wz-GaN with a cation-site Sc concentration of 8.33% ((0001) film at -3% biaxial strain, one quasi-random Ga44Sc4N48 cell, uniform polarization reversal through the layered hexagonal structure) was studied in r2SCAN+rVV10, where its transition-state volume per cation equals 24.34 Å^3, its c/a at the transition state equals 1.870 and its calculated E_gap (at the transition state) equals 2.15 eV. Within r2SCAN+rVV10, polar Pca2₁ Hf₀.₅Zr₀.₅O₂ containing La on 6.25% of cation sites together with compensating O-site vacancies on 1.56% of O sites (clamped to the polar phase's (001) plane at -1% biaxial strain, in its own lowest orientation, one quasi-random Hf15Zr15La2O63 cell) is found to have a V/N_cation of 33.71 Å^3 and a mean biaxial stress (tension positive) of -4.4 GPa. antipolar orthorhombic (Pbca) Hf0.5Zr0.5O2 with Ba on 3.12% of the cation sites and compensating vacancies on 1.56% of the O sites (stress-free, one quasi-random Zr16Hf15BaO63 cell) was studied in r2SCAN+rVV10, where its V/N_cation equals 33.66 Å^3. Within r2SCAN+rVV10, titanium-doped ZrO₂ in the polar Pca2_1 phase, Ti on 6.25% of cation sites (stress-free, one quasi-random Zr30Ti2O64 cell) is found to have a V/N_cation of 33.62 Å^3 and a mean displacement of the anions along the polar axis from the cubic fluorite positions of 0.280 angstrom. zinc blende Al0.75Sc0.25N with Y on 12.5% of the cation sites (stress-free, one quasi-random Al30Sc12Y6N48 cell) was studied in r2SCAN+rVV10, where its V/N_cation equals 24.25 Å^3. wz-GaN with a cation-site Lu concentration of 16.7% ((0001) film at -1% biaxial strain, one quasi-random Ga40Lu8N48 cell, uniform polarization reversal through the layered hexagonal structure) was studied in r2SCAN+rVV10, where its transition-state volume per cation equals 23.52 Å^3, its c/a at the transition state equals 1.608 and its calculated E_gap (at the transition state) equals 2.22 eV. ZrO₂ with the antipolar Pbca structure (clamped to the polar phase's (111) plane at -2% biaxial strain, in its own lowest orientation) was studied in r2SCAN+rVV10, where its V/N_cation equals 32.95 Å^3 and its mean biaxial stress (tension positive) equals -7.7 GPa. wz-Al₀.₆₇Sc₀.₃₃N with a cation-site La concentration of 8.33% ((0001) film at +2% biaxial strain, one quasi-random Al28Sc16La4N48 cell, uniform polarization reversal through the layered hexagonal structure) was studied in r2SCAN+rVV10, where its transition-state volume per cation equals 22.91 Å^3, its c/a at the transition state equals 1.351 and its calculated E_gap (at the transition state) equals 1.46 eV. Al₀.₆₇Sc₀.₃₃N:As (wurtzite, 4.17% of anion sites substituted) (stress-free, one quasi-random Al32Sc16N46As2 cell) was studied in r2SCAN+rVV10, where its V/N_cation equals 23.77 Å^3, its c/a ratio equals 1.544 and its average internal cell parameter u, in units of c equals 0.3920. tetragonal P42/nmc ZrO₂ with Y substituting 12.5% of the cation sites and charge-compensating vacancies on 3.12% of the O sites (clamped to the polar phase's (001) plane at +2% biaxial strain, in its own lowest orientation, one quasi-random Zr28Y4O62 cell) was studied in r2SCAN+rVV10 (remark: the tetragonal cell is distorted, and is tetragonal only on average), where its V/N_cation equals 35.60 Å^3 and its mean biaxial stress (tension positive) equals 7.6 GPa. wurtzite AlN with Ca on 8.33% of the cation sites and Si on 8.33% of the cation sites ((0001) film at +1% biaxial strain, one quasi-random Al40Ca4Si4N48 cell, lowest unconstrained path found for polarization reversal in 48 formula units) was studied in r2SCAN+rVV10, where its transition-state volume per cation equals 21.99 Å^3, its c/a at the transition state equals 1.591 and its calculated E_gap (at the transition state) equals 3.31 eV. Al₀.₇₅Sc₀.₂₅N in the zinc blende structure with zinc occupying 4.17% of the cation sites and oxygen 4.17% of the anion sites (stress-free, one quasi-random Al34Sc12Zn2N46O2 cell) was studied in r2SCAN+rVV10, where its V/N_cation equals 22.72 Å^3.